First-principles data

- tetragonal LiGeBO4 (I-4), free holes: HSE06 + spin-orbit coupling Seebeck coefficient α for a doping density of 1e+18/cm³ at 900 K 915 μV K⁻¹, Seebeck coefficient α for a doping density of 1e+19/cm³ at 900 K 716 μV K⁻¹, Seebeck coefficient α for a doping density of 1e+20/cm³ at 900 K 518 μV K⁻¹, Seebeck coefficient α for a doping density of 1e+21/cm³ at 900 K 319 μV K⁻¹
- monoclinic potassium cyanamide (K2CN2) (C2/m): DFT (r2SCAN) square root of the a-axis mean-square displacement of K at 298 K 0.131 Å, r.m.s. amplitude of vibration of potassium parallel to the b axis at 298 K 0.143 Å, root-mean-square displacement of potassium along the c axis at 298 K 0.138 Å, square root of the a-axis mean-square displacement of C at 298 K 0.111 Å, r.m.s. amplitude of vibration of carbon parallel to the b axis at 298 K 0.116 Å, root-mean-square displacement of carbon along the c axis at 298 K 0.120 Å
- monoclinic RhAsS4 (C2/m), electron carriers: HSE06 + spin-orbit coupling Seebeck coefficient α for a doping density of 1e+18/cm³ at 900 K -738 μV K⁻¹, Seebeck coefficient α for a doping density of 1e+19/cm³ at 900 K -546 μV K⁻¹, Seebeck coefficient α for a doping density of 1e+20/cm³ at 900 K -353 μV K⁻¹, Seebeck coefficient α for a doping density of 1e+21/cm³ at 900 K -184 μV K⁻¹
- orthorhombic Na3Y(CO3)3 (Ama2): DFT (r2SCAN) total (electronic + ionic) dielectric constant 7.0
- MgZnS2 (Cm), at 600 K: DFT (r2SCAN) percentage ratio of third-order to harmonic forces under classical thermal sampling 30, four-phonon scattering as a percentage of all scattering of heat-carrying phonons 16, coherence contribution to lattice thermal conductivity in percent 3
- tetragonal ordered BeTe0.5Se0.5 (I-42d): DFT (r2SCAN) square of the largest thickness-shear coupling factor k 1.6 %, maximum e_31,f of a clamped film 0.27 C/m², maximum energy harvesting figure of merit 1.0 GPa
- hexagonal potassium calcium carbonate fluoride (KCa(CO3)F) (P-6m2): DFT (r2SCAN) rms vibrational amplitude of potassium along a single axis at T = 0 K 0.060 Å, rms vibrational amplitude of calcium along a single axis at T = 0 K 0.049 Å, rms vibrational amplitude of carbon along a single axis at T = 0 K 0.054 Å, rms vibrational amplitude of oxygen along a single axis at T = 0 K 0.068 Å, rms vibrational amplitude of fluorine along a single axis at T = 0 K 0.077 Å
- tetragonal CuAlGeTe4 (I-4): r²SCAN+rVV10 and r²SCAN elastic stiffness C11 60.8 GPa, elastic stiffness C12 30.6 GPa, elastic stiffness C13 28.6 GPa, elastic stiffness C33 58.5 GPa, elastic stiffness C44 30.3 GPa, elastic stiffness C66 34.6 GPa